DFT results

GGA-PBE gives Si4GeC3 (P-43m) an energy of mixing ΔE_mix (reference states: SiC and SiGe, both in space group F-43m) of 402.8 meV/atom.